| Crystal | Case | Method | Remark | Electron affinity χ of the positively poled surface, referenced to the bulk conduction band minimum [eV] | Bulk-based EA of the negatively polarized surface [eV] |
|---|---|---|---|---|---|
| slab model of the orthorhombic Pca21 ZrO₂ (101) surface (free-standing, 12 cation layers) | c as the polar axis, 1×2 slab, 1 O²⁻ removed from the negative side and placed on the positive side in each 74 Å² cell | one-shot HSE06 on r2SCAN+rVV10 orbitals and geometries | not checked against measurements; the k-mesh can miss a band edge | 2.05 | 1.46 |